Calculated properties

* tetragonal Cu3NiHf2 (P4mm): DFT (r2SCAN) Bader partial charge averaged over Hf sites 1.49 e, Bader partial charge averaged over Ni sites -0.88 e, Bader partial charge averaged over Cu sites -0.70 e
* C10H10FeN4O10 (P-1): r2SCAN+rVV10 Bader partial charge averaged over Fe sites 1.49 e, Bader partial charge averaged over C sites 1.10 e, Bader partial charge averaged over O sites -1.25 e, Bader partial charge averaged over N sites -1.32 e, Bader partial charge averaged over H sites 0.53 e
* cubic FeMnNpU (F-43m): DFT (r2SCAN) Bader partial charge averaged over U sites 0.23 e, Bader partial charge averaged over Np sites 0.14 e, Bader partial charge averaged over Mn sites -0.05 e, Bader partial charge averaged over Fe sites -0.32 e
* cubic Ga12PdEr4 (Im-3m): DFT (r2SCAN) Bader partial charge averaged over Er sites 1.47 e, Bader partial charge averaged over Pd sites -0.86 e, Bader partial charge averaged over Ga sites -0.42 e